Computed values

hybrid DFT (HSE06) run on PdMg2O4 (#65), Ir_Pd center, 1 in every 4 substituted (remark: doubtful) finished: substitution energy = -0.51 eV
DFT-LDA run on HgAg2GeTe3S (#1) (remark: doubtful: it includes the strain energy of another functional's geometry) finished: energy of mixing from Ag2HgGeTe4 and Ag2HgGeS4 in the I-4 structure = 18.07 meV/atom
DFT (PBEsol) run on Al4AgCo2 (#166), (11-20) slab, slab thickness = 7.0 Å finished: density of states within about 0.2 eV of the Fermi level = 0.742 states/eV per atom, spin polarisation near the Fermi level = -37.42 %, largest spin moment on one atom = 1.109 μB
r2SCAN+SOC run on Ca2IrPt3Si4 (P-4m2), neutral N interstitial, 30-atom cell, from the pure elements (remark: doubtful: it includes the strain energy of another functional's geometry) finished: formation energy = 1.00 eV